Simulation summary

Calculations on B at the fcc Cu Σ5 (210)[001] symmetric tilt GB (Cu-site substitution, d = 1.1 Å from the GB plane, GB area per solute 0.86 nm²) with r²SCAN (remark: this method missed its lab check) yield a segregation energy from an interstitial site in bulk Cu (negative if bound) of -1.33 eV.